Computed values

According to GGA-PBEsol, GeSi3 (R3m) (+1.2% [0001] uniaxial strain) has a hole effective mass m_h* harmonically averaged over directions of 0.196 m0, an energy relative to the unstrained structure of 1.506 meV per atom and a uniaxial normal stress (compression negative) of 1.998 GPa.